Computed values

the gas-phase dissociative ionization e⁻ + AlHEt2 → AlEt2 + H⁺ + 2 e⁻ was studied in CCSD(T)//ωB97X-D3(BJ) (remark: not checked against measurements), where its thermochemical reaction threshold ΔE(0 K) equals 17.21 eV.

Within DFT (r2SCAN), interstitial N in beta-Si3N4 (P63/m) (net spin 1 μB at charge 0 and 0 μB at charge -1, in a metastable form at charge -1) (remark: such values missed their lab check) is found to have a Franck–Condon relaxation energy in charge state 0 after a vertical transition from charge state -1 of 0.95 eV, a Huang–Rhys factor S for relaxation in charge state 0 from the geometry of charge state -1 of 12, an effective harmonic phonon energy of the q = 0 potential energy curve in the 0/-1 configuration coordinate diagram of 72 meV, a Franck–Condon relaxation energy in charge state -1 after a vertical transition from charge state 0 of 0.94 eV, a Huang–Rhys factor S for relaxation in charge state -1 from the geometry of charge state 0 of 12 and an effective harmonic phonon energy of the q = -1 potential energy curve in the 0/-1 configuration coordinate diagram of 68 meV.

Within PBE0-D3(BJ)//ωB97X-D3(BJ), gaseous AlMe(OAc) (name: (acetato)(methyl)aluminium) (remark: not checked against measurements) is found to have an IP_vert of 7.13 eV, a first adiabatic ionization energy of 6.03 eV, an EA_v of 0.39 eV, an adiabatic electron affinity EA_ad of 0.78 eV and a vertical photodetachment energy of the anion of 1.25 eV.

The etch step Cl2(g) → Cl (held as an anion, near the surface but with no covalent bond to it) + Cl (on 1 S) (Cl2 breaking its Cl-Cl bond) on monolayer WS2 (1.39 nm² cell) was studied in HSE06-D3(BJ)//r2SCAN+rVV10 (remark: not checked against measurements), where its initial-state adsorption energy E$_{ads}$ (negative values indicate binding) equals -0.31 eV and its energy change from the separated reactants to the product equals 1.18 eV.

shandite Ni$_{3}$Sn$_{2}$S$_{2}$ (r2SCAN structure) was studied in LAK, where its ⟨v$_{F}$⟩ equals 4.96 ×10⁵ m/s.

the aqueous cleavage of the Si-O bond of Si(OH)-O at a bridgehead of the cage Si(OSiH2O)3SiH (a cluster model of SiO2) by HF2⁻ (3 further explicit waters, etchant at 1 mol/L, associative path) was studied in ωB97M-V/SMD//B3LYP-D4 (remark: this method missed its lab check), where its gas-phase electronic contribution to the activation free energy at 25 °C equals -106.3 kJ mol⁻¹, its implicit solvation term in ΔG‡ (25 °C) equals 77.0 kJ mol⁻¹, its zero-point component ΔE$_{ZPE}$ of the Gibbs activation energy at 25 °C equals 11.4 kJ mol⁻¹, its thermal enthalpy contribution to ΔG‡ at 25 °C equals -0.7 kJ mol⁻¹ and its entropy correction (-TΔS) to the Gibbs activation energy at 25 °C equals 59.7 kJ mol⁻¹.

Within r2SCAN+rVV10, a top Sn atom (originally bonded to 5 O and 1 F) carrying 3 Cl (the surface has 3 F fewer) on surface-fluorinated rutile-type SnO$_{2}$(110) with an areal F density of 9.3 nm⁻² (1.29 nm² cell) (remark: a state may be metastable; sensitive to the slab's thickness) is found to have a Sn Bader charge of 2.25 e, a total net charge on the ligands (Bader) of -1.49 e, a Sn atom outward displacement of 2.14 Å, a shortest Sn–surface bond length of 2.06 Å and a residual coordination number of the Sn atom to the surface of 2.

AlCl3/Rh(211) was studied in optB88-vdW//rev-vdW-DF2 (remark: the same calculation in rev-vdW-DF2 missed its lab check on binding energies; some starts fell apart, so it may be short-lived), where its free energy of adsorption with harmonic vibrational contributions at 200 °C and 10 Pa equals -1.68 eV, its free energy of adsorption with harmonic vibrational contributions at 300 °C and 10 Pa equals -1.43 eV and its free energy of adsorption with harmonic vibrational contributions at 400 °C and 10 Pa equals -1.18 eV.

H2 adsorbed on OH-covered wurtzite CoO(0001) (5.7 bridging OH/nm²) as a model for the native oxide on Co (1.40 nm² cell) was studied in rev-vdW-DF2//r2SCAN+rVV10 (remark: not checked against measurements; this method nearly closes the oxide's gap), where its molecular adsorption energy (negative if bound) equals -0.05 eV.

Within rev-vdW-DF2 with HSE06 band edges, Gd on Al's site in InAl7N8 (Cm) (an ordered alloy, on the 2a site with 4 N neighbours at a mean 1.91 Å, with the pure elements as reservoirs) (remark: not converged with the cell's size; the guest's 4f shell is frozen; not checked against measurements) is found to have a midgap formation energy of 1.50 eV and a stable charge state q at midgap E$_{F}$ of 0.00 e.

A substrate-free layer, 1.21 nm thick, parallel to the (100) plane of NbAs (niobium arsenide) (I4$_{1}$md, no. 109) (7 atomic layers, 300 K, current along [010]) was studied in DFT (r2SCAN) (remark: not checked against measurements; magnetic here, unlike the bulk, perhaps spuriously; functionals differ widely on its moments; very sensitive to the Fermi level), where its ballistic conductance per unit width for a Fermi level shift of -0.2 eV equals 5.20 G₀/nm, its ballistic conductance per unit width for a Fermi level shift of -0.1 eV equals 5.38 G₀/nm, its ballistic conductance per unit width for a Fermi level shift of +0.1 eV equals 2.60 G₀/nm and its ballistic conductance per unit width for a Fermi level shift of +0.2 eV equals 2.94 G₀/nm.

Intact adsorbed Ti(OiPr)4 on hydroxylated α-Al2O3(0001), with 15.3 bridging OH per nm² (coverage 0.73 per nm²) was studied in r2SCAN on r2SCAN+rVV10 geometries, where its vacuum level with the adsorbate relative to that of the adsorbate-free surface equals -0.35 eV.

Within RPBE, an adsorbed Ir monomer at a type-B step (triangular microfacet) on Co(0001) (remark: the adatom is metastable, as it's lower once it enters or rearranges the surface) is found to have a relative energy of the lower-edge step site (terrace = 0) of -0.834 eV.

initially bare Al(111), after adsorbing 7.3 O per nm² (0.83 nm² cell) was studied in r2SCAN+rVV10, where its mean Bader charge before modification of surface Al bonded to 1 O of the added atoms equals 0.01 e, its average Bader charge on surface Al atoms with 1 added O, after surface modification equals 0.64 e, its average backbond length to Al before the modification for surface Al bound to 1 of the added O (intact backbonds only) equals 2.833 Å and its avg. Al-Al back bond length, modified surface, intact bonds, surface Al with 1 added O equals 2.809 Å.

the gas-phase reaction Si(NEtMe)4 → Si(NHMe)(NEtMe)3 + C2H4 was studied in r2SCAN-D4//PBE0-D3(BJ) (remark: not checked against measurements), where its enthalpy of activation at 298 K (one step) equals 277.3 kJ mol⁻¹.

Within DFT (r2SCAN), sulfur at the coincidence-lattice interface of copper (111) with the tantalum-terminated (0001) face of WC-type TaN (one solute atom per 0.66 nm², matched at 4:3 surface cells, rotated by 30°, TaN strained by -0.6% and -0.6%) (remark: not checked against measurements; an idealized interface, with no sites tried inside the TaN; the host has moments that may be an artifact; the conductor would break within itself first) is found to have a solute free-surface segregation energy, TaN fracture surface vs bulk Cu substitutional site (negative if favourable) of -4.69 eV.